Calculated properties

rev-vdW-DF2 predicts that the loss of one H atom from adsorbed Ir(CH2CHCH2)(CO)3 to the Ir(211) surface, leaving Ir(CH2CHCH)(CO)3* and H*, at a hydrogen precoverage of 5.5 atoms per nm² (1.82 nm² surface supercell) (remark: this method missed its lab check on clean surfaces' barriers) has a transition-state level on the energy profile, with the gas-phase reactant as zero of -2.40 eV.
DD-RSH-CAM predicts that Ni(Si) in GeSi3 (space group P-4m2) (ordered alloy, 1c site with 4 Si nearest neighbors at an average distance of 2.36 Å) (remark: may be too deep; less sure for a partly filled d or f shell; a charge may not be stable; this method missed its lab check) has a transition level ε(-/2-) measured down from the CBM of 0.01 eV.